Calculated properties

formula & symmetry & case & method & remark & result \\
\hline
(0001)-oriented α-Al2O3 with a hydroxylated surface (15.3 bridging OH sites/nm²) & - & ordered monolayer of the silanetriol C6H3F5O3Si (O-H* + R-Si(OH)3 → O-Si(OH)2R* + H2O, R = pentafluorophenyl), 2.56 molecules per nm², 1 per cell & rev-vdW-DF2 & this kind of calculation missed its lab check; the silanes aren't cross-linked & SAM thickness (uncoated surface's top atom to molecules' top atom, H atoms excluded) 6.0 Å \\
the aqueous equilibrium [AsO2(H3SiO4)(OH)]⁻ + H4SiO4 ⇌ [AsO2(H3SiO4)2]⁻ + H2O & - & ligand, in any protonation state: silicate & DLPNO-CCSD(T)/CBS//B3LYP-D4 plus ωB97M-V/SMD solvation with no outer waters & not checked against measurements, and ωB97M-V/SMD's mean absolute error on binding constants is 9.3 log units & log K value for the reaction at 25 °C -1.1 \\
bixbyite In2O3 & Ia-3 & Hf on In's site next to a vacancy of In, charge -1, spin 1/2, on the In site with 6 O at a mean 2.18 Å and the In site with 6 O at a mean 2.19 Å, about C1 symmetry, nucleus: In with 6 O at 2.14 to 2.20 Å, 4.5 Å from the atom with the most spin & PBEsol on HSE06 geometries & this charge is never the stable one & quadrupolar coupling constant C_Q of ¹¹⁵In 143 MHz; ∫(ρ↑ − ρ↓) dV over the atom's Voronoi cell 0.001 electrons \\
m-ZrO2 & - & silicon incorporated on the zirconium sublattice paired with tantalum incorporated on the zirconium sublattice, charge +1, C1 symmetry & PBEsol at r2SCAN's lattice & - & mean separation of the defect's silicon atom from 3 neighbouring oxygen atoms 1.674 Å \\